Calculated properties

Formula	Symmetry	System	Method	Remark	Result
SiCl2I(ads) → SiClI(ads) + Cl(ads) on CoSi2(110) with mixed Co/Si termination	-	-	harmonic transition-state theory on r²SCAN+rVV10//rev-vdW-DF2	the same calculation in rev-vdW-DF2 missed its lab check on barriers	log10 of the forward rate constant in s⁻¹ (200 °C) 7.5; log10 of the forward rate constant in s⁻¹ (300 °C) 8.5; log10 of the forward rate constant in s⁻¹ (400 °C) 9.1; log10 of the backward rate constant in s⁻¹ (300 °C, per site at unit coverages) 8.8
an extra N atom in amorphous Ru37Ta37N26	-	mean over cells	r2SCAN	not checked against measurements; exchange with the host's own atoms wasn't searched, and may be easier; a learned potential made the glass	zero-point correction to the activation energy of permeation (from N2 gas) -0.01 eV; zero-point correction to the activation energy of diffusion -0.03 eV
intermediate in the aqueous cleavage of the Si-H bond of SiH(SiH3)(OH)-H (a cluster model of silicon) by F⁻	-	3 further explicit waters, etchant at 1 mol/L, associative path; at this point: adduct	ωB97M-V/SMD//B3LYP-D4	-	Si-H Wiberg bond order (bond to the leaving group) 0.90; intrinsic atomic orbital charge on the central Si 0.91 e; intrinsic atomic orbital charge on the leaving H -0.20 e; Si-F Wiberg bond order (new bond) 0.34
V2AlC	P63/mmc	Mo on V's site	r2SCAN	not checked against measurements	solution energy (against bulk Mo and bulk V) 0.76 eV